Task: estimate the PBEsol on HSE06 geometries result for Zr_Hf–C_O in m-HfO₂ (charge +1, spin 1/2, on the O site with 3 Hf at a mean 2.08 Å, about C1 symmetry, nucleus: Hf with 7 O at 2.04 to 2.24 Å, 3.14 Å from the atom with the most spin) (remark: the isotropic part lacks core polarization).
Answer: isotropic ¹⁷⁷Hf hyperfine coupling a 30.9 MHz and axial ¹⁷⁷Hf hyperfine coupling b (A∥ = a + 2b) 2.16 MHz

Q: What does r2SCAN on HSE06 geometries give for P_Si–N_O in HfO₄Si (I4₁/amd, #141) (charge -1, spin 1/2, about C1 symmetry, nucleus: Hf with 8 O at 2.17 to 2.30 Å, with the most spin) (remark: hardly checked against measurements for such a metal; this charge is never the stable one; the orbital term is left out, and may be large; the isotropic part lacks core polarization)?
A: The isotropic ¹⁷⁷Hf hyperfine coupling a is -124 MHz and the axial ¹⁷⁷Hf hyperfine coupling b (A∥ = a + 2b) is -13.8 MHz.

Task: estimate the DD-PBE0 on HSE06 geometries result for N_O–F_O in ordered Hf₀.₅Zr₀.₅O₂ (Pc, #7) (polar orthorhombic phase, Hf and Zr in alternate (001) planes, charge -1, spin 1/2, on the O site with 1 Hf and 2 Zr at a mean 2.11 Å and the O site with 2 Hf and 2 Zr at a mean 2.19 Å, about C1 symmetry, nucleus: Hf with 7 O at 2.06 to 2.23 Å, 3.38 Å from the atom with the most spin) (remark: hardly checked against measurements for such a metal; the isotropic part lacks core polarization).
Answer: isotropic ¹⁷⁷Hf hyperfine coupling a 25.6 MHz and axial ¹⁷⁷Hf hyperfine coupling b (A∥ = a + 2b) -0.87 MHz